Computed values

According to rev-vdW-DF2, Co(CH₂CHCH)(CO)₃/CoSi₂(110) with mixed Co/Si termination (remark: this method missed its lab check) has an E_f (vs. Co(s), CH₄(g), H₂O(g), H₂(g)) of 7.25 eV.